DFT results

Calculations on a (010)-oriented W₅Mo surface (Cmmm) (6.8 Å thick film) with DFT-PBE yield a work function φ of 4.85 eV.

Calculations on the (10-10) surface of NiAl2 (P-3m1) (12.0 Å film) with DFT-PBEsol yield a work function φ of 4.03 eV.

With DFT-PBEsol, we obtain for a (010) film of TaTiSi2 (about 10 Å thick (on the ordered crystal's own axes), with V for the outermost Ta) a work function φ of 4.31 eV.

Calculations on a (11-20)-oriented AgAl surface (R-3m) (10.4 Å thick film) with r²SCAN+SOC yield a work function φ of 4.27 eV.

Calculations on a (010)-oriented Ca₂AgZn surface (Amm2) (6.1 Å thick film) with DFT-PBE yield a work function φ of 2.33 eV.

Calculations on a (100)-oriented HfZrN surface (Pmn2₁) (4.9 Å thick film) with DFT-r2SCAN yield a work function φ of 3.44 eV.

Calculations on a Ta substitutional on Hf in a sheet of WHfSTe₃ (x_Ta = 16.7%) with DFT-PBEsol (remark: doubtful) yield a work function φ of 4.95 eV.

With rSCAN, we obtain for a (111)-oriented Cu surface (12.6 Å thick film) a work function φ of 4.97 eV. Measurements on it find a work function of 4.76 eV ((111) face, photoelectric).

With DFT-PBEsol, we obtain for the (110) surface of CoNi4Al5 (P4/mmm) (6.0 Å film) a work function φ of 4.83 eV.

With DFT-PBEsol, we obtain for a (101)-oriented BaCr₂As₂ surface (I4/mmm) (11.8 Å thick film) (remark: not the ground state) a work function φ of 4.02 eV.

Calculations on a sheet of Cu2SeTe (Pmm2) (3 layers) with revPBE+D3(BJ) (remark: doubtful) yield a work function φ of 5.07 eV.

Calculations on a (11-20)-oriented TaWN₂ surface (P-6m2) (5.8 Å thick film) with r²SCAN+SOC yield a work function φ of 4.60 eV.

Calculations on a (100)-oriented bct Sn surface (I4/mmm) (6.0 Å thick film) with DFT-PBEsol yield a work function φ of 4.01 eV. Experiment gives Sn (I41/amd) a work function of 4.4 eV ((100) face).

Calculations on a (111)-oriented L12 TiZn₃ surface (4.5 Å thick film) with DFT-PBEsol yield a work function φ of 4.46 eV.

With rev-vdW-DF2, we obtain for a (10-10)-oriented VTaC₂ surface (R-3m) (3.5 Å thick film) a work function φ of 4.20 eV.

Calculations on a (110) film of NiPd (about 8 Å thick ({100} on the underlying cubic axes)) with DFT-r2SCAN yield a work function φ of 4.86 eV.